Sr2N (strontium subnitride) in R-3m, with the lattice vectors of Ca2N
functional: r²SCAN+D3(BJ)
wavenumber of the lowest-lying optical phonon at the Brillouin zone centre (negative if imaginary): 117.4 cm⁻¹

ordered CoCl0.5I2.5 in Amm2
functional: r²SCAN+rVV10
electron effective mass m*: 0.64 mₑ

ordered Ti3In0.5Ga0.5N in P4/mmm
functional: GGA-PBEsol
atomic volume: 14 A^3/atom

Re4Fe2CoNi3 in P4mm
functional: MACE-MPA-0 (machine-learned potential)
remark: without LO-TO splitting
highest-frequency Γ mode without LO–TO splitting: 249 cm⁻¹

HfZr2VN4 in Cm
functional: HISS
magnetic moment: 0.0 μ_B/atom

WRu2Al8 in C2/m
functional: r²SCAN
atomic volume: 14 A^3/atom

La6As3PSe2 in C2/m
functional: r²SCAN+SOC
atomic volume: 29 A^3/atom

InBi3STe5 in Cm
functional: HSE
electron effective mass m*: 0.18 mₑ